First-principles data

ligand-exchange equilibrium [Si(OH)₄] + C₄H₆O₆ ⇌ [Si(C₄H₅O₆)(OH)₃] + H₂O in water, ligand, in any protonation state: L-tartrate
functional: ωB97M-V/C-PCM//B3LYP-D4 with no outer waters
remark: not checked against measurements, and ωB97M-V/SMD's mean absolute error on binding constants is 8.1 log units
log10 of the equilibrium constant at 25 °C: -1.6

the aqueous equilibrium [MoCl3(OH)(H2O)2] + Cl⁻ + H⁺ ⇌ [MoCl4(H2O)2] + H2O
functional: PBE0-D3(BJ)/SMD//B3LYP-D4 with no outer waters and a literature proton hydration energy
remark: not checked against measurements, and ωB97M-V/SMD's mean absolute error on binding constants is 8.1 log units
log10 of the equilibrium constant at 25 °C: 3.5

the aqueous equilibrium [WO4]²⁻ + HF ⇌ [WO3F(OH)]²⁻
functional: PBE0-D3(BJ)/SMD//B3LYP-D4 with 12 explicit outer waters
remark: not checked against measurements, and ωB97M-V/SMD's mean absolute error on binding constants is 1.8 log units
log10 of the equilibrium constant at 25 °C: -1.8

the aqueous equilibrium [MoO2(OH)2(H2O)] + H3PO4 ⇌ [MoO2(H2PO4)(OH)(H2O)2], ligand, in any protonation state: phosphate
functional: LC-ωPBE-D3(BJ)/SMD//B3LYP-D4 with no outer waters
remark: not checked against measurements, and ωB97M-V/SMD's mean absolute error on binding constants is 8.1 log units
log10 of the equilibrium constant at 25 °C: 1.6

the aqueous equilibrium [MoOF2(OH)2]⁻ + HF ⇌ [MoOF3(OH)(H2O)]⁻
functional: ωB97M-V/SMD//B3LYP-D4 with 12 explicit outer waters
remark: not checked against measurements, and ωB97M-V/SMD's mean absolute error on binding constants is 1.8 log units
log10 of the equilibrium constant at 25 °C: 5.0
standard Gibbs energy of reaction at 25 °C: -28.4 kJ/mol

the aqueous equilibrium [As(OH)3] + C2H5NO2 ⇌ [As(C2H4NO2)(OH)2] + H2O, ligand, in any protonation state: glycinate
functional: r²SCAN-D4/SMD//B3LYP-D4 with no outer waters
remark: not checked against measurements, and ωB97M-V/SMD's mean absolute error on binding constants is 8.1 log units
log10 of the equilibrium constant at 25 °C: -6.4

aqueous equilibrium [TeO(OH)5]⁻ + C2H2O4 ⇌ [TeO(C2O4)(OH)3]⁻ + 2 H2O, ligand, in any protonation state: oxalate
functional: r²SCAN-D4/SMD//B3LYP-D4 with 12 explicit outer waters
remark: not checked against measurements, and ωB97M-V/SMD's mean absolute error on binding constants is 1.8 log units
log10 of the equilibrium constant at 25 °C: 1.9

ligand-exchange equilibrium [MoO₂(OH)₂(H₂O)] + C₆H₆O₃ ⇌ [MoO₂(C₆H₅O₃)(OH)(H₂O)] + H₂O in water, ligand, in any protonation state: maltolate
functional: ωB97M-V/SMD//B3LYP-D4 with no outer waters
remark: not checked against measurements, and ωB97M-V/SMD's mean absolute error on binding constants is 8.1 log units
log10 of the equilibrium constant at 25 °C: 5.7
standard Gibbs energy of reaction at 25 °C: -32.5 kJ/mol

[Ge(OH)₄](aq) + H₃PO₄ ⇌ [Ge(H₂PO₄)(OH)₃(H₂O)](aq), ligand, in any protonation state: phosphate
functional: ωB97M-V/C-PCM//B3LYP-D4 with no outer waters
remark: not checked against measurements, and ωB97M-V/SMD's mean absolute error on binding constants is 8.1 log units
log10 of the equilibrium constant at 25 °C: -1.8

aqueous equilibrium [WO3(OH)]⁻ + C2H4O2 + H2O ⇌ [WO2(C2H3O2)(OH)2(H2O)]⁻, ligand, in any protonation state: acetate
functional: PBE0-D3(BJ)/SMD//B3LYP-D4 with 12 explicit outer waters
remark: not checked against measurements, and ωB97M-V/SMD's mean absolute error on binding constants is 1.8 log units
log10 of the equilibrium constant at 25 °C: -2.1

ligand-exchange equilibrium [Sn(OH)₄(H₂O)₂] + NH₂OH ⇌ [Sn(NH₂OH)(OH)₄(H₂O)] + H₂O in water, ligand, in any protonation state: hydroxylamine
functional: r²SCAN-D4/SMD//B3LYP-D4 with 12 explicit outer waters
remark: not checked against measurements, and ωB97M-V/SMD's mean absolute error on binding constants is 1.8 log units
log10 of the equilibrium constant at 25 °C: 0.0

aqueous equilibrium [VOF(OH)2] + HF + H2O ⇌ [VOF2(OH)(H2O)2]
functional: ωB97M-V/C-PCM//B3LYP-D4 with no outer waters
remark: not checked against measurements, and ωB97M-V/SMD's mean absolute error on binding constants is 8.1 log units
log10 of the equilibrium constant at 25 °C: 2.8

ligand-exchange equilibrium [B(OH)₃] + H₄SiO₄ ⇌ [B(H₃SiO₄)(OH)₂] + H₂O in water, ligand, in any protonation state: silicate
functional: ωB97M-V/C-PCM//B3LYP-D4 with no outer waters
remark: not checked against measurements, and ωB97M-V/SMD's mean absolute error on binding constants is 8.1 log units
log10 of the equilibrium constant at 25 °C: -1.4

aqueous equilibrium [WOF5]⁻ + HF ⇌ [WF6(OH)]⁻
functional: DLPNO-CCSD(T)/CBS//B3LYP-D4 plus ωB97M-V/SMD solvation with no outer waters
remark: not checked against measurements, and ωB97M-V/SMD's mean absolute error on binding constants is 8.1 log units
log10 of the equilibrium constant at 25 °C: -17.6

formation of [Ta(HCO₃)(OH)₄(H₂O)] from [TaO(OH)₃(H₂O)₂], HCO₃⁻ and H⁺ in aqueous solution with release of H₂O, ligand, in any protonation state: carbonate
functional: PBE0-D3(BJ)/SMD//B3LYP-D4 with no outer waters and a literature proton hydration energy
remark: not checked against measurements, and ωB97M-V/SMD's mean absolute error on binding constants is 8.1 log units
log10 of the equilibrium constant at 25 °C: 9.4

aqueous equilibrium [ZrF2(OH)2(H2O)2] + HF + H2O ⇌ [ZrF3(OH)(H2O)4]
functional: DLPNO-CCSD(T)/CBS//B3LYP-D4 plus ωB97M-V/SMD solvation with no outer waters
remark: not checked against measurements, and ωB97M-V/SMD's mean absolute error on binding constants is 8.1 log units
log10 of the equilibrium constant at 25 °C: 3.7

the aqueous equilibrium [Si(C2O4)(OH)3]⁻ + C2H2O4 ⇌ [Si(C2O4)2(OH)(H2O)]⁻ + H2O, ligand, in any protonation state: oxalate
functional: LC-ωPBE-D3(BJ)/SMD//B3LYP-D4 with no outer waters
remark: not checked against measurements, and ωB97M-V/SMD's mean absolute error on binding constants is 8.1 log units
log10 of the equilibrium constant at 25 °C: 4.2

ligand-exchange equilibrium [WO₂(H₂PO₄)(OH)(H₂O)₂] + H₃PO₄ ⇌ [WO(H₂PO₄)₂(OH)₂(H₂O)] + H₂O in water, ligand, in any protonation state: phosphate
functional: PBE0-D3(BJ)/SMD//B3LYP-D4 with no outer waters
remark: not checked against measurements, and ωB97M-V/SMD's mean absolute error on binding constants is 8.1 log units
log10 of the equilibrium constant at 25 °C: 4.1

the aqueous equilibrium [TiO(H2O)5]²⁺ + C2H5NO2 ⇌ [TiO(C2H5NO2)(H2O)4]²⁺ + H2O, ligand, in any protonation state: glycinate
functional: ωB97M-V/SMD//B3LYP-D4 with 12 explicit outer waters plus a DLPNO-CCSD(T) correction found without them
remark: not checked against measurements, and ωB97M-V/SMD's mean absolute error on binding constants is 1.8 log units
log10 of the equilibrium constant at 25 °C: 2.1

aqueous conversion of [Hf(C₂H₅NO₂)(OH)₄(H₂O)] and C₂H₅NO₂ into [Hf(C₂H₄NO₂)₂(OH)₂(H₂O)] with elimination of 2 H₂O, ligand, in any protonation state: glycinate
functional: r²SCAN-D4/SMD//B3LYP-D4 with 12 explicit outer waters
remark: not checked against measurements, and ωB97M-V/SMD's mean absolute error on binding constants is 1.8 log units
log10 of the equilibrium constant at 25 °C: 1.7

aqueous conversion of [WO₂(OH)₂(H₂O)₂] and C₂H₅NO₂ into [WO₂(C₂H₄NO₂)(OH)(H₂O)] with elimination of 2 H₂O, ligand, in any protonation state: acetohydroxamate
functional: r²SCAN-D4/SMD//B3LYP-D4 with 12 explicit outer waters
remark: not checked against measurements, and ωB97M-V/SMD's mean absolute error on binding constants is 1.8 log units
log10 of the equilibrium constant at 25 °C: 6.3

[SiO₂(OH)₂]²⁻(aq) + C₃H₆O₃(aq) ⇌ [SiO(C₃H₄O₃)(OH)₂]²⁻(aq) + H₂O, ligand, in any protonation state: L-lactate
functional: PBE0-D3(BJ)/SMD//B3LYP-D4 with 12 explicit outer waters
remark: not checked against measurements, and ωB97M-V/SMD's mean absolute error on binding constants is 1.8 log units
log10 of the equilibrium constant at 25 °C: 6.1

ligand-exchange equilibrium [WO₂(OH)₂(H₂O)₂] + HF ⇌ [WO₂F(OH)(H₂O)₂] + H₂O in water
functional: ωB97M-V/SMD//B3LYP-D4 with no outer waters
remark: not checked against measurements, and ωB97M-V/SMD's mean absolute error on binding constants is 8.1 log units
log10 of the equilibrium constant at 25 °C: 7.1
standard Gibbs energy of reaction at 25 °C: -40.8 kJ/mol

ligand exchange between [SbF₂(OH)₂]⁻ and HF yielding [SbF₃(OH)]⁻ and H₂O in aqueous solution
functional: DLPNO-CCSD(T)/CBS//B3LYP-D4 plus ωB97M-V/SMD solvation with no outer waters
remark: not checked against measurements, and ωB97M-V/SMD's mean absolute error on binding constants is 8.1 log units
log10 of the equilibrium constant at 25 °C: 6.7